Computed values

Q: What does hybrid DFT (HSE06) give for N on Si's site next to Se on Si's site in diamond cubic Si (space group Fd-3m) (charge 0, spin 1/2, about C3v symmetry, nucleus: Si with 4 Si at 2.35 to 2.41 Å, 5.91 Å from the atom with the most spin, mean of 6 alike) (remark: the cell is far too small for this state; sensitive to the k-mesh; the isotropic part lacks core polarization)?
A: The ²⁹Si principal hyperfine coupling constant (smallest in magnitude) is -13.7 MHz, the median-magnitude eigenvalue of A(²⁹Si) is -14.3 MHz and the largest-magnitude principal component of A(²⁹Si) is -15.5 MHz.